reaction Co(Cp)* + H* → Co* + CpH* on Co/Si-terminated CoSi2(110) by harmonic transition-state theory on rev-vdW-DF2 (remark: this method missed its lab check on barriers; the saddle is only one stage's, and another may be higher; DFT didn't follow the whole path) => log10 of the forward rate constant in s⁻¹ (200 °C, per site at unit coverages) 4.6, log10 of the forward rate constant in s⁻¹ (300 °C, per site at unit coverages) 6.3, log10 of the forward rate constant in s⁻¹ (400 °C, per site at unit coverages) 7.5, log10 of the backward rate constant in s⁻¹ (300 °C, per site at unit coverages) 2.0
H2* → 2 H* on aluminum/iridium-terminated IrAl(110) precovered with 8.8 CH3* per square nanometre, simulation cell of 1.02 nm² in the surface plane by harmonic transition-state theory on r2SCAN+rVV10//rev-vdW-DF2 (remark: the same calculation in rev-vdW-DF2 missed its lab check on clean surfaces' barriers; the barrier may be too low, as DFT didn't follow the whole path) => log10 of the forward rate constant in s⁻¹ (200 °C) -3.5, log10 of the forward rate constant in s⁻¹ (300 °C) -1.3, log10 of the forward rate constant in s⁻¹ (400 °C) 0.3, log10 of the backward rate constant in s⁻¹ (300 °C, per site at unit coverages) -6.7, log10 of the reaction probability per collision from the gas (300 °C, if the layer doesn't block it) -13.0
MoOCl4* + Al* → MoOCl3* + AlCl* on Mo(321) predosed to 5.4 Al per nm², simulation cell of 1.11 nm² in the surface plane by harmonic transition-state theory on RPBE//rev-vdW-DF2 (remark: an adsorbed state may be short-lived; it may split as it lands; only an estimate, as no saddle converged; may be too fast, as any rise to the separated fragments isn't counted) => log10 of the forward rate constant in s⁻¹ (200 °C, per site at unit coverages) 8.5, log10 of the forward rate constant in s⁻¹ (300 °C, per site at unit coverages) 9.3, log10 of the forward rate constant in s⁻¹ (400 °C, per site at unit coverages) 9.8
the reaction cyclo[CH(SiI)CHCHCHCH]* → (Cp)* + SiI* on Ni/Si-terminated NiSi(010) (axes b < a < c) by harmonic transition-state theory on rev-vdW-DF2 (remark: this method missed its lab check on barriers) => log10 of the forward rate constant in s⁻¹ (200 °C) 6.9, log10 of the forward rate constant in s⁻¹ (300 °C) 8.1, log10 of the forward rate constant in s⁻¹ (400 °C) 9.0, log10 of the backward rate constant in s⁻¹ (300 °C, per site at unit coverages) 5.7
the reaction Hdmap* → dmap* + H* on Al/Cu-terminated θ-CuAl2(101), Hdmap: 1-dimethylamino-2-propanol, dmap: 1-dimethylamino-2-propoxide by harmonic transition-state theory on rev-vdW-DF2 (remark: this method missed its lab check on barriers) => log10 of the forward rate constant in s⁻¹ (200 °C) 11.3, log10 of the forward rate constant in s⁻¹ (300 °C) 11.7, log10 of the forward rate constant in s⁻¹ (400 °C) 11.9, log10 of the backward rate constant in s⁻¹ (300 °C, per site at unit coverages) 2.9, log10 of the reaction probability per collision from the gas (300 °C) 0.0
reaction Rh(C2H4)2(acac)* → Rh(C2H4)(acac)* + C2H4* on Rh(111) precovered with 10.2 O per nm², 1.57 nm² cell, acac: acetylacetonate by harmonic transition-state theory on optB88-vdW//rev-vdW-DF2 (remark: the same calculation in rev-vdW-DF2 missed its lab check on clean surfaces' barriers; includes a transfer of charge that depends on the cell, and is probably overstated; may be too fast, as any rise to the separated fragments isn't counted) => log10 of the forward rate constant in s⁻¹ (200 °C) 5.6, log10 of the forward rate constant in s⁻¹ (300 °C) 7.4, log10 of the forward rate constant in s⁻¹ (400 °C) 8.8
reaction TiCpCl3* → TiCpCl2* + Cl* on Si-terminated C54-TiSi2(111) precovered with 7.3 CH3 per nm², simulation cell of 1.36 nm² in the surface plane by harmonic transition-state theory on rev-vdW-DF2 (remark: this method missed its lab check on clean surfaces' barriers; the surface itself rearranges; the layer rearranges into a lower form than its reference; the barrier may be too high, as the path starts above the reactants' lowest state; counts from the reactant's rearranged layer; the top may be too high, as its layer is in a higher form than the reactant's; may include a further rebuilding of the surface; may be too fast, as any rise to the separated fragments isn't counted) => log10 of the forward rate constant in s⁻¹ (200 °C) -0.1, log10 of the forward rate constant in s⁻¹ (300 °C) 2.0, log10 of the forward rate constant in s⁻¹ (400 °C) 3.6
reaction Co(iPr-dad)2* → Co(iPr-dad)* + iPr-dad* on Co/Si-terminated CoSi(100) precovered with 0.6 iPr-dad per nm², 1.56 nm² cell, iPr-dad: 1,4-diisopropyl-1,4-diazabutadiene by harmonic transition-state theory on rev-vdW-DF2 (remark: this method missed its lab check on clean surfaces' barriers; close to its periodic image, so may depend on the cell's size; a lower path may have been missed; only an estimate, as no saddle converged; may be too fast, as any rise to the separated fragments isn't counted) => log10 of the forward rate constant in s⁻¹ (200 °C) -6.8, log10 of the forward rate constant in s⁻¹ (300 °C) -3.6, log10 of the forward rate constant in s⁻¹ (400 °C) -1.3